{"formula": "[1-10](338) symmetric tilt grain boundary in C11b-type WSi2", "xc": "RPBE", "remark": "not checked against measurements; a lower structure may exist", "work of separation (W_sep) [J m-2]": 2.81}
{"formula": "CH2C(O)CHC(CH)O on Ru(10-11)", "xc": "r2SCAN+rVV10//rev-vdW-DF2", "remark": "the same calculation in rev-vdW-DF2 missed its lab check", "formation energy relative to CH4(g), H2O(g) and H2(g) [eV]": 4.46}
{"formula": "the gas-phase dissociation CHFBr2⁺ (rearranged) → CHBr2⁺ + F", "xc": "ωB97M-V//ωB97X-D3(BJ)", "remark": "not checked against measurements", "0 K dissociation energy [eV]": 2.38}
{"formula": "amorphous phase of In-Ga-Zn-O with 1:1:4 cation stoichiometry", "case": "Zn atom (bonded to 4 O at 1.94 to 2.11 Å), quenched sample no. 2, free of defects", "xc": "r2SCAN meta-GGA", "remark": "such values missed their lab check; a learned potential made the glass", "⁶⁷Zn NQCC (C_Q) [MHz]": -21.5, "asymmetry η_Q of the quadrupole coupling tensor": 0.57}